Calculated properties

When the reaction [C6H5O]* + Ru(tmm)(CO)3 → [C6H5O]Ru(tmm)(CO)2* + CO (Ru(tmm)(CO)3 = tricarbonyl(trimethylenemethane)ruthenium) at a full inhibitor layer of phenol (bound by phenol + OH* → C6H5O* + H2O; 4.1 per nm²), less one molecule per cell, on a-SiO2 with a surface OH coverage of 4.1 per nm² (1.45 nm² supercell, gas pressure 10 Pa) is calculated with transition-state theory on ωB97M-V//r2SCAN+rVV10 (remark: not checked against measurements; from a constrained structure, not a true saddle; one patch of a glass that a learned potential made; the slab has a lower form; with estimated vibrations), the activation energy of the reaction from the adsorbed state, from the local Arrhenius slope at 250 °C is 2.22 eV, the decadic logarithm of the rate coefficient in s⁻¹ for reaction out of the adsorbed state at 250 °C is -9.4, the common logarithm of the rate coefficient for the reverse process (per second) at 250 °C is 9.7 and the log10 of the reaction probability per impingement at T = 250 °C is -21.2.

When the reaction O-H* + GaMe3 → O-GaMe2* + CH4 (GaMe3 = trimethylgallium) at a full inhibitor layer of (dimethylamino)trimethylsilane (bound by SiMe3(NMe2) + H* → SiC3H9* + C2H7N; 2.5 per nm²), less one molecule per cell, on a-HfO2 with a surface OH coverage of 6.7 per nm² (1.19 nm² of surface per supercell) is calculated with rev-vdW-DF2//r2SCAN+rVV10 (remark: not checked against measurements; one patch of a glass that a learned potential made), the ΔE‡ relative to the separated reactants is -0.51 eV, the activation energy E_a referenced to the adsorbed state is 0.32 eV, the change in transition-state energy on inhibition, inhibited minus uninhibited, most favourable site on each surface is -0.08 eV, the ΔE_rxn (separated reactants → adsorbed products) is -2.29 eV and the overall reaction energy, separated reactants to separated products is -2.07 eV.

When the reaction Ru(tmm)(CO)3 → Ru(tmm)(CO)2* + CO* (Ru(tmm)(CO)3 = tricarbonyl(trimethylenemethane)ruthenium) at a full inhibitor layer of benzoic acid (bound by PhCOOH → C7H5O2* + ½ H2; 1.9 per nm²) on clean Ru(0001) surface (1.57 nm² of surface per supercell) is calculated with r2SCAN+rVV10 (remark: the inhibitors move aside, over an unknown barrier), the min of the two reacting Ru-C distances at the TS is 1.88 Å, the TS Ru···C distance, longer reacting contact is 2.74 Å and the distance between the two reacting ruthenium atoms at the transition state is 2.81 Å.

When the reaction Hf(NMe2)4 → Hf(NMe2)3* + NMe2* (Hf(NMe2)4 = tetrakis(dimethylamido)hafnium) on bare TaN(100) (cubic, distorted) (1.54 nm² supercell, gas pressure 10 Pa) is calculated with transition-state theory on optB88-vdW//r2SCAN+rVV10 (remark: r2SCAN+rVV10 missed its lab check on sticking probabilities; a structure isn't fully relaxed; includes a rearrangement of the surface; its electronic state is in doubt; the ideal slab's distortion is peculiar to this cell; with estimated vibrations), the decadic logarithm of the rate coefficient in s⁻¹ for reaction out of the adsorbed state at 250 °C is 4.5.

We ran transition-state theory on ωB97M-V//r2SCAN+rVV10 on the reaction [C2H5O]* + Ru(tmm)(CO)3 → [C2H5O]Ru(tmm)(CO)2* + CO (Ru(tmm)(CO)3 = tricarbonyl(trimethylenemethane)ruthenium) at a full inhibitor layer of ethanol (bound by EtOH + OH* → C2H5O* + H2O; 4.5 per nm²) on hydroxylated m-ZrO2(-111) slab carrying 4.5 bridging OH per nm² (1.33 nm² supercell, gas pressure 10 Pa) (remark: not checked against measurements; an unconfirmed saddle; with estimated vibrations) and found that its log10 of the net rate per site in s⁻¹ at 150 °C, ignoring competing reactions is -20.3, its log10 of the net rate per site in s⁻¹ at 250 °C, ignoring competing reactions is -16.6 and its log10 of the net rate per site in s⁻¹ at 350 °C, ignoring competing reactions is -14.0.

When the reaction Hf(OiPr)4 → C12H27HfO4* + H* (by C-H scission; Hf(OiPr)4 = tetraisopropoxohafnium) at a full inhibitor layer of acetic acid (bound by AcOH → C2H3O2* + ½ H2; 6.7 per nm²) on clean Cu(111) surface (1.48 nm² supercell, gas pressure 10 Pa) is calculated with transition-state theory on optB88-vdW//r2SCAN+rVV10 (remark: not checked against measurements; the inhibitors move aside, over an unknown barrier; with estimated vibrations), the activation energy of the reaction from the adsorbed state, from the local Arrhenius slope at 250 °C is 2.74 eV, the decadic logarithm of the rate coefficient in s⁻¹ for reaction out of the adsorbed state at 250 °C is -13.9 and the log10 of the reaction probability per impingement at T = 250 °C is -24.6.

We ran transition-state theory on r2SCAN+rVV10 on the reaction HfCl4 → HfCl3* + Cl* at a full inhibitor layer of (dimethylamino)trimethylsilane (bound by SiMe3(NMe2) → SiC3H9* + C2H6N*; 1.2 per nm²), less one molecule per cell, on 0.50 ML O/W(110) in the (2×1) phase (3-fold hollow sites) (1.70 nm² supercell, gas pressure 10 Pa) (remark: not checked against measurements; with estimated vibrations) and found that its activation energy of the reaction from the adsorbed state, from the local Arrhenius slope at 250 °C is 0.15 eV, its log10 A (s⁻¹), reaction from the adsorbed state, 250 °C is 13.1, its decadic logarithm of the rate coefficient in s⁻¹ for reaction out of the adsorbed state at 250 °C is 11.7, its common logarithm of the rate coefficient for the reverse process (per second) at 250 °C is 11.6 and its log10 of forward reaction events per site per second at 250 °C, disregarding the reverse reaction is 4.1.

We ran transition-state theory on optB88-vdW//r2SCAN+rVV10 on bis(ethylcyclopentadienyl)ruthenium adsorbed on a full inhibitor layer of acetic acid (bound by AcOH + OH* → C2H3O2* + H2O; 4.1 per nm²), less one molecule per cell, on a-MoO3 with 4.1 OH/nm² (Mo native oxide model) (1.46 nm² supercell, gas pressure 10 Pa) (remark: not checked against measurements; a structure isn't fully relaxed; one patch of a glass that a learned potential made; the reference layer relaxed to a lower form; with estimated vibrations) and found that its common logarithm of the fraction of sites occupied by the intact molecule at equilibrium at 250 °C, disregarding reactions is -5.5.

When bis(tert-butylimido)bis(dimethylamido)molybdenum adsorbed on a full inhibitor layer of acetic acid (bound by AcOH + OH* → C2H3O2* + H2O; 5.4 per nm²), less one molecule per cell, on a-Al2O3 with a surface OH coverage of 7.2 per nm² (1.11 nm² of surface per supercell) is calculated with optB88-vdW//r2SCAN+rVV10 (remark: not checked against measurements; crowded by its periodic images; one patch of a glass that a learned potential made; the reference layer relaxed to a lower form; the slab has a lower form), the adsorption energy for molecular (undissociated) adsorption, negative if favorable is -1.52 eV.

When Mo(CO)6 adsorbed on a full inhibitor layer of 2,2,6,6-tetramethyl-3,5-heptanedione (enol) (bound by Hthd → C11H19O2* + ½ H2; 1.3 per nm²) on clean Mo(110) surface (1.54 nm² of surface per supercell) is calculated with transition-state theory on optB88-vdW//r2SCAN+rVV10 (remark: not checked against measurements; it binds more strongly between the inhibitors; with estimated vibrations), the decadic logarithm of the molecular desorption rate constant in s⁻¹ at 150 °C is 12.3.

We ran r2SCAN+rVV10 on the reaction Si-H* + Ru(dmbd)(CO)3 → Si-Ru(CO)3(dmbd·H)* (Ru(dmbd)(CO)3 = tricarbonyl(2,3-dimethylbutadiene)ruthenium) on Si(100)-(2×1):OH,H (one pair per dimer, OH confined to one side of the dimer row) (1.18 nm² of surface per supercell) (remark: not checked against measurements) and found that its ΔE_rxn (separated reactants → adsorbed products) is -0.45 eV.

We ran rev-vdW-DF2//r2SCAN+rVV10 on the reaction Mo(C6H6)2 → Mo(C6H6)* + C6H6 on wurtzite-type CoO(0001) surface with a bridging OH coverage of 5.7 nm⁻² (model of the native oxide of Co) (1.40 nm² of surface per supercell) (remark: not checked against measurements; this method nearly closes the oxide's gap) and found that its E_des of the gaseous product is -0.09 eV.

When H2 adsorbed on amorphous Ta2O5 with 4.7 OH per nm², carrying the product of O-H* + Ru(EtCp)(dmpd) → O-Ru(EtCp)* + Hdmpd (1.27 nm² cell) is calculated with transition-state theory on HSE06-D3(BJ)//r2SCAN+rVV10 (remark: not checked against measurements; a bond of the adsorbed molecule is much longer than in the gas; one patch of a glass that a learned potential made; the precursor's own reaction is doubtful; the slab has a lower form), the Arrhenius parameter E_a of molecular desorption at 250 °C is 0.43 eV, the decadic logarithm of the molecular desorption rate constant in s⁻¹ at 150 °C is 10.4, the decadic logarithm of the molecular desorption rate constant in s⁻¹ at 250 °C is 11.3, the decadic logarithm of the molecular desorption rate constant in s⁻¹ at 350 °C is 12.0 and the decadic logarithm of the molecular desorption rate constant in s⁻¹ at 450 °C is 12.5.

We ran r2SCAN+rVV10 on bis(ethylcyclopentadienyl)ruthenium adsorbed on a full inhibitor layer of acetone (bound by acetone → C3H5O* + ½ H2; 3.4 per nm²) on bare (100) face of TiN (1.78 nm² of surface per supercell) (remark: not checked against measurements) and found that its adsorption energy for molecular (undissociated) adsorption, negative if favorable is -0.71 eV.

When the reaction MoH2(C5H5)* + H2 → MoH3(C5H5)* + H* (with that H on an atom that held the fragment) on amorphous Si3N4 with 4.3 NH2 and 4.3 NH per nm², carrying the product of N-H* + MoCp2H2 → N-MoH2(C5H5)* + CpH (1.16 nm² supercell, gas pressure 10 Pa) is calculated with transition-state theory on r2SCAN+rVV10 (remark: not checked against measurements; its edge-sharing tetrahedra may be unusually reactive; one patch of a glass that a learned potential made; the slab has a lower form), the common logarithm of the rate coefficient for the reverse process (per second) at 250 °C is 8.0.

When the reaction RuEt(CO)2* + H2 → RuH(CO)2* + C2H6 on Cu2O(100) with 5.6 bridging OH per nm² (a model of copper's native oxide), carrying the product of O-H* + RuCpEt(CO)2 → O-RuEt(CO)2* + CpH (1.43 nm² of surface per supercell) is calculated with optB88-vdW//r2SCAN+rVV10 (remark: not checked against measurements; the precursor's own reaction is doubtful), the overall reaction energy, separated reactants to separated products is 0.65 eV and the net reaction energy with reactants and products at infinite separation and the surface annealed is -0.36 eV.

When the reaction HfCp2Cl2 → Hf(C5H5)Cl2* + C5H5* (with further changes of bonds; HfCp2Cl2 = dichlorobis(cyclopentadienyl)hafnium) on Ru(0001) surface covered by disordered RuO2 with 3.8 OH/nm² (Ru native-oxide model) (1.57 nm² of surface per supercell) is calculated with optB88-vdW//r2SCAN+rVV10 (remark: r2SCAN+rVV10 missed its lab check on barriers; a lower path may exist; includes a rearrangement of the surface; its electronic state is in doubt; one patch of a glass that a learned potential made; other bonds change too), the activation energy E_a referenced to the adsorbed state is 0.98 eV.